Simulation summary

According to DFT-r2SCAN, BiZr8Te15 (space group Pm) has a calculated band gap of 0.0 eV.